Br (space group C2/m); AFQMC; energy of cohesion 1.364 eV/atom; vs measured: Br (orthorhombic, Cmce): cohesive energy = 1.22 eV per atom
InTe3 (space group Cmcm); rev-vdW-DF2; formation energy from the elements -0.05 eV/atom